First-principles data

Ru at the Σ13 (510)[001] symmetric tilt grain boundary in bcc Mo, 1.32 solute atoms per nm²
functional: DFT-r2SCAN
remark: this method missed its lab check
segregation energy from its most stable site in bulk Mo (negative if bound) (most stable site): -0.91 eV